First-principles data

H interstitial near the interface of SiO2 on both c-plane faces of 4H-SiC (model no. 3), 3.1 Å into the amorphous SiO2 from interface 1, the Si face, (0001), of 4H-SiC against SiO2, bonded to 1 O at charge +1, bonded to 1 Si at charge -1 by r2SCAN (remark: one site in one model; a metastable level in HSE06; its rebonding leaves an atom further out short of a bond; the defect moves or rebonds away from this site; its depth differs with its charge; the same calculation in HSE06 missed its lab check) → Fermi level above the 4H-SiC VBM at which charge states +1 and 0 have equal formation energy 1.62 eV